Simulation summary

Formula; Space group; Method; Result
PdRb2P2; Cmcm, #63; r²SCAN+rVV10; "highest value of the Brillouin figure n⁷p²/(ρv) 1782.4 10⁻⁹ m² s/kg; mean refractive index change per unit pressure 33.62 10⁻³ per GPa; max. stress optical coefficient (SOC) 45.1 per TPa; maximum acousto-optical figure of merit n⁶p²/(ρv³) for longitudinal sound waves 67.89 10⁻¹⁵ s³/kg"
Ba3AsBr3; Pm-3m, #221; r²SCAN+rVV10; "highest value of the Brillouin figure n⁷p²/(ρv) 1408 10⁻⁹ m² s/kg; mean refractive index change per unit pressure 32.51 10⁻³ per GPa; max. stress optical coefficient (SOC) 51.96 per TPa; maximum acousto-optical figure of merit n⁶p²/(ρv³) for longitudinal sound waves 56.66 10⁻¹⁵ s³/kg"
SrNH; Pnma; r²SCAN+rVV10; "highest value of the Brillouin figure n⁷p²/(ρv) 125 10⁻⁹ m² s/kg; mean refractive index change per unit pressure 4.57 10⁻³ per GPa; max. stress optical coefficient (SOC) 11.84 per TPa; maximum acousto-optical figure of merit n⁶p²/(ρv³) for longitudinal sound waves 2.72 10⁻¹⁵ s³/kg"
Cd2SrCl6; P-31m, #162; r²SCAN+rVV10; "highest value of the Brillouin figure n⁷p²/(ρv) 155 10⁻⁹ m² s/kg; mean refractive index change per unit pressure 12.08 10⁻³ per GPa; max. stress optical coefficient (SOC) 11.75 per TPa; maximum acousto-optical figure of merit n⁶p²/(ρv³) for longitudinal sound waves 6.73 10⁻¹⁵ s³/kg"
InBaKBr4; Cc, #9; r²SCAN+rVV10; "highest value of the Brillouin figure n⁷p²/(ρv) 653.9 10⁻⁹ m² s/kg; mean refractive index change per unit pressure 41.19 10⁻³ per GPa; max. stress optical coefficient (SOC) 31.8 per TPa; maximum acousto-optical figure of merit n⁶p²/(ρv³) for longitudinal sound waves 63.19 10⁻¹⁵ s³/kg"
MgTl2Cl4; I4/mmm, #139; r²SCAN+rVV10; "highest value of the Brillouin figure n⁷p²/(ρv) 698.6 10⁻⁹ m² s/kg; mean refractive index change per unit pressure 24.77 10⁻³ per GPa; maximum acousto-optical figure of merit n⁶p²/(ρv³) for longitudinal sound waves 38.3 10⁻¹⁵ s³/kg"